DFT results

Crystal	Symmetry	Method	Remark	Formation energy from the elements [eV/atom]
ordered In<sub>0.5</sub>Al<sub>0.5</sub>BN<sub>2</sub>	P3m1	PET-OMAD-S (machine-learned potential)	-	-0.50
PtWSi	Pnma	PET-OMat-S (machine-learned potential)	-	-0.28
V<sub>2</sub>ZnBa<sub>3</sub>O<sub>9</sub>	P-3m1	PBE+U	-	-2.73
ordered In<sub>0.25</sub>Al<sub>0.75</sub>P<sub>0.25</sub>Sb<sub>0.25</sub>As<sub>0.5</sub>	Amm2	DFT (PBE)	-	-0.30
TaTiSi<sub>2</sub>	Pmm2	DFT (PBE)	doubtful: it includes the strain energy of another functional's geometry	-0.38
Mg2SnGeO6	R3	DFT (PBE)	-	-2.08
LiBiO3	R-3c	DFT (PBE)	-	-1.18
InGaAsSb	Pmm2	AM05	-	-0.17